Task: estimate the r²SCAN result for O8Pb3Sr2 (space group C2/m, #12).
Answer: Pugh ratio (K/G) 2.72, compressional wave velocity 4.42 km s⁻¹, transverse wave speed c_T 2.19 km s⁻¹, Debye sound velocity v_D 2.46 km s⁻¹, Debye temperature θ_D 288 K and κ_ph,min 0.76 W/(m·K)

Q: What does r²SCAN give for Au4GaGe3La2 (space group P-4m2, #115) (remark: metallic, and in good metals electrons carry most of the heat)?
A: The Pugh ratio (K/G) is 2.89, the compressional wave velocity is 3.72 km s⁻¹, the transverse wave speed c_T is 1.81 km s⁻¹, the Debye sound velocity v_D is 2.03 km s⁻¹, the Debye temperature θ_D is 220 K and the κ_ph,min is 0.54 W/(m·K).